Simulation summary

PBEsol ΔSCF on r²SCAN+rVV10 geometries run on SiO2 (amorphous, 4.1 surface OH per nm²), C atom (in C6H16NSi; bonded to H, N and 2 C; one of 2 alike) of reacted SiH3(NiPr2) (split into C6H16NSi (on O) and H (on Si)), coverage 0.69 per nm² (remark: not checked against measurements; one small patch, and a learned potential made the glass; the surface is metastable, as it has a lower form; other products may be lower) finished: core-level C 1s binding-energy shift (relative to C bonded to H, N and 2 C in gaseous SiH3(NiPr2)) = 0.08 eV
HSE06 ΔSCF on r²SCAN+rVV10 geometries run on clean α-Al2O3(0001) surface, C atom (in C2H3O2; bonded to 3 H and C) of reacted acetic acid (split into C2H3O2 (on Al) and H (on O)), coverage 0.73 per nm² (remark: not checked against measurements; other products may be lower) finished: core-level C 1s binding-energy shift (relative to C bonded to 3 H and C in gaseous AcOH) = -0.91 eV
r²SCAN ΔSCF on r²SCAN+rVV10 geometries run on pristine CoSi2(111) terminated by a complete Si–Co–Si triple layer, C atom (in C2H5; bonded to 3 H and C) of reacted GaEt3 (split into C4H10Ga (on Co and Si) and C2H5 (on Si)), coverage 0.91 per nm² (remark: not checked against measurements; other products may be lower) finished: core-level C 1s binding-energy shift (relative to C bonded to 3 H and C in gaseous GaEt3, after adding the adsorbate-free surface's work function) = -1.15 eV, initial-state part of the C 1s shift (relative to C bonded to 3 H and C in gaseous GaEt3, after adding the adsorbate-free surface's work function) = 0.83 eV, final-state (screening) part of the C 1s shift (relative to C bonded to 3 H and C in gaseous GaEt3, after adding the adsorbate-free surface's work function) = -1.98 eV
HSE06 ΔSCF run on Al2O3 layer on the 4H-SiC(0001) surface, C atom (bonded to 1 O at 1.46 Å and 3 Si at 1.88 to 1.90 Å; 1.0 Å into the 4H-SiC from the interface at the C face (000-1) of 4H-SiC) in a stack (remark: atoms' shifts narrowly missed their lab check; one small model of the interface) finished: core-level C 1s binding-energy shift (relative to the mean line inside the 4H-SiC) = 1.71 eV
r²SCAN ΔSCF run on c-silicon, C_i-Ge_Si associate, charge 0, atom: C with 3 Si at 1.73 to 1.81 Å, part of the defect (remark: such values missed their lab check; one k-point can split like atoms by about 0.3 eV) finished: core-level C 1s binding-energy shift (relative to C on Si's site at charge 0) = -2.45 eV, initial-state part of the C 1s shift (relative to C on Si's site at charge 0) = -2.46 eV, final-state (screening) part of the C 1s shift (relative to C on Si's site at charge 0) = 0.01 eV
r²SCAN ΔSCF on r²SCAN+rVV10 geometries run on bare Cu(111), C atom (bonded to F, and to 3 Cu of the surface) of intact adsorbed CF, coverage 1.14 per nm² (remark: not checked against measurements) finished: core-level C 1s binding-energy shift (relative to C bonded to 4 H in gaseous CH4, after adding the adsorbate-free surface's work function) = -1.41 eV, initial-state part of the C 1s shift (relative to C bonded to 4 H in gaseous CH4, after adding the adsorbate-free surface's work function) = 4.36 eV, final-state (screening) part of the C 1s shift (relative to C bonded to 4 H in gaseous CH4, after adding the adsorbate-free surface's work function) = -5.77 eV
PBEsol ΔSCF on r²SCAN+rVV10 geometries run on bare Pnma-NiSi(010) (shortest cell edge along b), C atom (bonded to 3 H and Si; one of 3 alike) of intact adsorbed SiMe3(NMe2), coverage 0.89 per nm² (remark: not checked against measurements; the thin slab distorts; the surface is metastable, as it has a lower form) finished: core-level C 1s binding-energy shift (relative to C bonded to 3 H and Si in gaseous SiMe3(NMe2), after adding the adsorbate-free surface's work function) = -0.48 eV
PBEsol ΔSCF on r²SCAN+rVV10 geometries run on bare RuAl(110), C atom (bonded to H, C and N, and to Ru of the surface; one of 2 alike) of intact adsorbed pyrrole, coverage 1.00 per nm² (remark: not checked against measurements) finished: core-level C 1s binding-energy shift (relative to C bonded to H, N and C in gaseous pyrrole, after adding the adsorbate-free surface's work function) = -1.00 eV
r²SCAN ΔSCF run on disilicon dinitride oxide (Si2N2O) (Cmc2_1), P_Si-C_N associate, charge 0, atom: C with 1 P at 1.65 Å and 2 Si at 1.78 Å, part of the defect (remark: such values missed their lab check) finished: core-level C 1s binding-energy shift (relative to C on N's site at charge -1) = 1.76 eV, initial-state part of the C 1s shift (relative to C on N's site at charge -1) = 1.71 eV, final-state (screening) part of the C 1s shift (relative to C on N's site at charge -1) = 0.05 eV
PBEsol ΔSCF on r²SCAN+rVV10 geometries run on bare W(110) slab, C atom (bonded to 2 C and N, and to W of the surface) of intact adsorbed aniline, coverage 0.88 per nm² (remark: not checked against measurements) finished: core-level C 1s binding-energy shift (relative to C bonded to N and 2 C in gaseous aniline, after adding the adsorbate-free surface's work function) = -0.56 eV
HSE06 ΔSCF on r²SCAN geometries run on h-BN (P63/mmc), C on B's site, at the measured lattice, charge +1, atom: C with 3 N at 1.37 Å, part of the defect (remark: such values missed their lab check) finished: core-level C 1s binding-energy shift (relative to C on N's site at charge -1) = 10.66 eV
PBEsol ΔSCF on r²SCAN+rVV10 geometries run on Mo(110)-(2×1)-O (θ = 1/2, 3-fold hollow sites), C atom (bonded to 3 H and O) of intact adsorbed SiMe3(OMe), coverage 0.89 per nm² (remark: not checked against measurements; at best metastable, as a reacted form is lower) finished: core-level C 1s binding-energy shift (relative to C bonded to 3 H and O in gaseous SiMe3(OMe), after adding the adsorbate-free surface's work function) = -0.88 eV
PBEsol ΔSCF on r²SCAN+rVV10 geometries run on bare Ir(111) slab, C atom (bonded to 3 H and N; one of 3 alike) of intact adsorbed NMe3, coverage 0.98 per nm² (remark: not checked against measurements) finished: core-level C 1s binding-energy shift (relative to C bonded to 3 H and N in gaseous NMe3, after adding the adsorbate-free surface's work function) = -0.46 eV
r²SCAN ΔSCF on HSE06 geometries run on SiO2 layer on the 4H-SiC(1-100) surface, C atom (bonded to 1 O at 1.53 Å and 3 Si at 1.89 to 1.92 Å; 2.2 Å from the defect's centre; 1.1 Å into the 4H-SiC from the interface) at interstitial H (charge +1; 0.5 Å into the amorphous SiO2 from the interface) in a stack (remark: atoms' shifts narrowly missed their lab check; one small model of the interface) finished: core-level C 1s binding-energy shift (relative to the same atom without the defect) = 1.17 eV
PBEsol ΔSCF on r²SCAN+rVV10 geometries run on bare C54-TiSi2(001), C atom (bonded to 3 H and S) of intact adsorbed MeSH, coverage 0.64 per nm² (remark: not checked against measurements; the thin slab distorts; the surface is metastable, as it has a lower form) finished: core-level C 1s binding-energy shift (relative to C bonded to 3 H and S in gaseous MeSH, after adding the adsorbate-free surface's work function) = -2.18 eV
HSE06 ΔSCF on r²SCAN+rVV10 geometries run on bare monoclinic HfO2(-111), C atom (in C6H16NSi; bonded to H, N and 2 C; one of 2 alike) of reacted SiH3(NiPr2) (split into C6H16NSi (on O) and H (on Hf)), coverage 0.76 per nm² (remark: not checked against measurements; other products may be lower) finished: core-level C 1s binding-energy shift (relative to C bonded to H, N and 2 C in gaseous SiH3(NiPr2)) = -0.25 eV
PBEsol ΔSCF on r²SCAN+rVV10 geometries run on bare Ru(0001) slab, C atom (in CH3Ga; bonded to 3 H and Ga) of reacted GaMe3 (split into CH3Ga (on Ru) and 2 × CH3 (on Ru)), coverage 0.99 per nm² (remark: not checked against measurements; other products may be lower) finished: core-level C 1s binding-energy shift (relative to C bonded to 3 H and Ga in gaseous GaMe3, after adding the adsorbate-free surface's work function) = -0.70 eV
HSE06 ΔSCF on r²SCAN+rVV10 geometries run on p(2×2) asymmetric-dimer reconstruction of clean Ge(100), C atom (in C5MoO5; bonded to O and Mo; one of 5 alike) of reacted Mo(CO)6 (split into C5MoO5 (on Ge) and CO (on Ge)), coverage 0.78 per nm² (remark: not checked against measurements; other products may be lower; less sure, as electrons probably drifted into a level that the hole pulls down) finished: core-level C 1s binding-energy shift (relative to C bonded to O and Mo in gaseous hexacarbonylmolybdenum) = -2.07 eV
PBEsol ΔSCF on r²SCAN+rVV10 geometries run on bare MgO(100) surface, C atom (bonded to 3 H and C; one of 4 alike) of intact adsorbed Zr(NEtMe)4, coverage 0.71 per nm² (remark: not checked against measurements) finished: core-level C 1s binding-energy shift (relative to C bonded to 3 H and C in gaseous Zr(NEtMe)4) = -0.83 eV
r²SCAN ΔSCF on r²SCAN+rVV10 geometries run on hydroxylated monoclinic ZrO2(-111), with 4.5 bridging OH per nm², C atom (bonded to O and 2 C, and to O of the surface) of intact adsorbed hexafluoroacetylacetone (enol), coverage 0.75 per nm² (remark: not checked against measurements; at best metastable, as a reacted form is lower; a bond of the surface opens) finished: core-level C 1s binding-energy shift (relative to C bonded to O and 2 C in gaseous Hhfac, 1.31, 1.36 and 1.52 Å from its heavy neighbours) = -0.86 eV, initial-state part of the C 1s shift (relative to C bonded to O and 2 C in gaseous Hhfac, 1.31, 1.36 and 1.52 Å from its heavy neighbours) = 0.15 eV, final-state (screening) part of the C 1s shift (relative to C bonded to O and 2 C in gaseous Hhfac, 1.31, 1.36 and 1.52 Å from its heavy neighbours) = -1.01 eV
PBEsol ΔSCF on r²SCAN+rVV10 geometries run on β-Si3N4(0001) (6.0 NH2/nm², 6.0 NH/nm²), C atom (bonded to 3 H and Ga; one of 3 alike) of intact adsorbed GaMe3, coverage 0.67 per nm² (remark: not checked against measurements) finished: core-level C 1s binding-energy shift (relative to C bonded to 3 H and Ga in gaseous GaMe3) = -2.41 eV
RPBE ΔSCF on r²SCAN+rVV10 geometries run on bare Co(0001) slab, C atom (in C5H5; bonded to H and 2 C, and to Co of the surface; one of 5 alike) of reacted MgCp2 (split into C5H5Mg (on Co) and C5H5 (on Co)), coverage 1.19 per nm² (remark: not checked against measurements; other products may be lower) finished: core-level C 1s binding-energy shift (relative to C bonded to H, 2 C and Mg in gaseous MgCp2, after adding the adsorbate-free surface's work function) = -1.10 eV
r²SCAN ΔSCF on r²SCAN+rVV10 geometries run on AlN(10-10), with one NH2 on each top Al and one H on each top N, C atom (in C3H9AlNO; bonded to H, O and 2 C) of the adsorbed product of the step N-AlMe(OiPr)* + NH3 → N-Al(NH2)(OiPr)* + CH4 (earlier: AlMe2(OiPr) monomer binds at N-H and loses Me as CH4), coverage 1.08 per nm² (remark: not checked against measurements; the product may have lower forms) finished: core-level C 1s binding-energy shift (relative to C bonded to H, O and 2 C in gaseous AlMe2(OiPr)) = -0.95 eV, initial-state part of the C 1s shift (relative to C bonded to H, O and 2 C in gaseous AlMe2(OiPr)) = 0.08 eV, final-state (screening) part of the C 1s shift (relative to C bonded to H, O and 2 C in gaseous AlMe2(OiPr)) = -1.03 eV
HSE06 ΔSCF on r²SCAN+rVV10 geometries run on bare amorphous InGaZnO4, C atom (bonded to 2 H, O and C) of intact adsorbed EtOH, coverage 0.86 per nm² (remark: not checked against measurements; one small patch, and a learned potential made the glass) finished: core-level C 1s binding-energy shift (relative to C bonded to 2 H, O and C in gaseous EtOH) = 0.44 eV